Computed values

| crystal | space group | functional | total magnetic moment per atom [μ_B/atom] |
|---|---|---|---|
| Ba2NH | P-3m1 | r2SCAN+rVV10 | 0.0 |
| AgTiO(BO3) | P-6 | r²SCAN | 0.0 |
| CsPtP | P-6m2 | r²SCAN | 0.0 |
| NaIr2As2 | I4/mmm | r²SCAN | 0.0 |
| rock-salt RbF | Fm-3m | r²SCAN | 0.0 |
| IrI2F2 | Cmmm | optB86b-vdW | 0.0 |
| Ni2P | Fm-3m | r²SCAN | 0.0 |
| Mg3Pt3Ge2Sb | Imm2 | r²SCAN | 0.0 |
| GeSbS2I | P21/m | r2SCAN+rVV10 | 0.0 |
| CIPS (CuInP2S6) | Cc | r2SCAN+rVV10 | 0.0 |
| RaSrSb | Pnma | r2SCAN+rVV10 | 0.3 |
| NbWO2Br4 | Cm | r2SCAN+rVV10 | 0.0 |
| PbW2O2Cl6 | Immm | r2SCAN+rVV10 | 0.0 |
| ZrVP | Pnma | r²SCAN | 0.0 |
| ZrSeS | P3m1 | HSE06+D3 | 0.0 |
| Li3CuUO5 | Cm | r²SCAN | 0.0 |